Computed values

Calculations on R8 Si (R-3) with EDIP (force field) (remark: doubtful: it relaxed to a cell whose proportions differ from the given one's by over 8%) yield a lowest Γ-point phonon frequency excluding acoustic modes (imaginary reported as negative) of -39.73 1/cm.
With GFN1-xTB (tight binding), we obtain for SnSi7C8 (P3m1) a lowest Γ-point phonon frequency excluding acoustic modes (imaginary reported as negative) of 67.96 1/cm.
With rigid-ion Morse (force field), we obtain for ordered Ge0.5Si0.5O2 (Cmmm) (+1% uniaxial strain along [010]) a lowest Γ-point phonon frequency excluding acoustic modes (imaginary reported as negative) of 184.1 1/cm.
Calculations on AuAg9InSn (P4mm) with PET-OMAD-S (machine-learned potential) yield a lowest Γ-point phonon frequency excluding acoustic modes (imaginary reported as negative) of 45.71 1/cm.
Calculations on TaInO2 (P-6m2) with SevenNet-0 (machine-learned potential) yield a lowest Γ-point phonon frequency excluding acoustic modes (imaginary reported as negative) of 22.11 1/cm.
Calculations on ordered Hg0.6Zn0.4S0.6Se0.4 (Cm) with PET-OMat-S (machine-learned potential) yield a lowest Γ-point phonon frequency excluding acoustic modes (imaginary reported as negative) of 24.31 1/cm.
With PET-OMat-S (machine-learned potential), we obtain for Mn4GeS8 (F-43m) a lowest Γ-point phonon frequency excluding acoustic modes (imaginary reported as negative) of 137.4 1/cm.
Calculations on ordered Cd0.5Hg0.5S (P3m1) with Stillinger-Weber (force field) yield a lowest Γ-point phonon frequency excluding acoustic modes (imaginary reported as negative) of 74.46 1/cm.